Simulation summary

formula  space group  case  functional  lattice constant a [Å]  lattice constant b [Å]  lattice constant c [Å]  density [g/cm³]  mean distance to the nearest neighbour [Å]  shortest distance from La to its first shell of neighbours [Å]  observed
orthorhombic lanthanum gallium oxide LaGaO₃  Imma  (010) in-plane biaxial strain of +1.5%  PBEsol  5.548  7.631  5.614  7.171  2.063  2.390  unstrained LaGaO3 (perovskite, Pnma): density = 7.208 g/cm³ (from unit-cell volume)